When ZrVC in C2/m is calculated with r²SCAN+SOC, the enthalpy of formation is -0.61 eV/atom.
When PbTl<sub>2</sub>I<sub>4</sub> in C2/m is calculated with HSE06 hybrid DFT (remark: doubtful: it relaxed to a cell whose proportions differ from the given one's by over 8%), the enthalpy of formation is -0.80 eV/atom.
When InZnRh<sub>2</sub> in P4/mmm is calculated with AM05, the enthalpy of formation is -0.40 eV/atom.
We ran DFT (PBEsol) on Zn<sub>3</sub>AuIr<sub>2</sub> in P4/mmm and found that its enthalpy of formation is -0.18 eV/atom.
We ran DFT (PBEsol) on AlYSi in Cmcm and found that its enthalpy of formation is -0.48 eV/atom.
We ran PET-OMat-S (machine-learned potential) on AgInSiS4 in I-4 and found that its enthalpy of formation is -0.53 eV/atom.
We ran rVV10 on FeMnSe<sub>2</sub> in P-4m2 and found that its enthalpy of formation is -0.24 eV/atom.
When SnZn<sub>2</sub>SiSbP<sub>3</sub> in P1 is calculated with rev-vdW-DF2 (remark: doubtful: it includes the strain energy of another functional's geometry), the enthalpy of formation is -0.14 eV/atom.
Experimentally, AgZn (β-brass (B2), Pm-3m) has a formation enthalpy of -6.27 kJ/mol, or -0.0325 eV/atom (298 K). When AgZn in I4<sub>1</sub>/amd is calculated with MACE-MPA-0 (machine-learned potential), the enthalpy of formation is -0.05 eV/atom.
We ran DFT (PBEsol) on Ni<sub>2</sub>Mo<sub>3</sub>Ta in Fmm2 and found that its enthalpy of formation is -0.04 eV/atom.
When AlIn<sub>4</sub>N<sub>2</sub>Sb<sub>3</sub> in R3m is calculated with DFT-LDA (remark: doubtful: it includes the strain energy of another functional's geometry), the enthalpy of formation is 0.11 eV/atom.
When LiAuNb in Cmme is calculated with DFT (PBEsol), the enthalpy of formation is -0.24 eV/atom.